With r²SCAN+rVV10, we obtain for HfSnPt<sub>2</sub>Se<sub>8</sub> (P2/m, no. 10) ((001)-plane biaxial strain: -1.5%) a maximum first-shell Sn–neighbour separation r<sub>max</sub> of 2.682 Å and a (001) out-of-plane strain of 1.730 %.

Calculations on Sr3SnTe4 (Pmm2) (+1% uniaxial strain along [001]) with HSE yield a maximum first-shell Sn–neighbour separation r<sub>max</sub> of 3.616 Å and an average transverse strain of -0.263 %.

Calculations on Sn4SSe3 (C2/m) (-1.6% uniaxial strain along [001]) with r²SCAN yield a maximum first-shell Sn–neighbour separation r<sub>max</sub> of 3.006 Å and an average transverse strain of 0.500 %.

Calculations on ε-Ag3Sn (Pmmn) (+1% biaxial strain in the (100) plane) with r²SCAN yield a maximum first-shell Sn–neighbour separation r<sub>max</sub> of 3.056 Å and a (100) out-of-plane strain of -1.074 %.

Calculations on K3AuSn4 (Pmmn) with HSE yield a maximum first-shell Sn–neighbour separation r<sub>max</sub> of 3.125 Å.

With HSE, we obtain for Sn<sub>2</sub>Te<sub>3</sub> (P1, no. 1) ((001)-plane biaxial strain: +1%) a maximum first-shell Sn–neighbour separation r<sub>max</sub> of 3.834 Å and a (001) out-of-plane strain of -0.315 %.

Calculations on eta-AuSn<sub>4</sub> (Ccce, no. 68) (uniaxial strain ε = +1% along [010]) with r²SCAN yield a maximum first-shell Sn–neighbour separation r<sub>max</sub> of 3.078 Å and an average transverse strain of -0.314 %.

Calculations on alpha-SnS (Pnma) (-0.8% biaxial strain in the (001) plane) with r²SCAN yield a maximum first-shell Sn–neighbour separation r<sub>max</sub> of 2.640 Å and a (001) out-of-plane strain of 1.141 %.